Compound & Space group & Method & Volume [Å³/atom] \\
\hline
ordered In0.5Ga0.5Te & P3m1, no. 156 & rev-vdW-DF2 & 33.3 \\
ordered CdS0.5Se0.25Te0.25 & P3m1, no. 156 & Stillinger-Weber (force field) & 27.6 \\